| Compound | Space group | Case | Functional | Remark | Result | measured |
|---|---|---|---|---|---|---|
| chalcopyrite ZnSiP2 | - | point defect Pt_Zn, 1 in 8 | hybrid DFT (HSE06) | doubtful | calculated widest gap in the density of states around EF 1.178 eV | undoped ZnSiP2 (chalcopyrite, I-42d): band gap 2.1 eV |
| Cd5Hg2S6Se | Imm2 | neutral Cd vacancy (site 3 of 5), 28-atom cell | r²SCAN+D3(BJ)-ATM | doubtful: the moment doesn't fit the electron count, so bands are partly filled on this k-mesh | calculated widest gap in the density of states around EF 0.693 eV; calculated occupied-unoccupied gap 0.000 eV | - |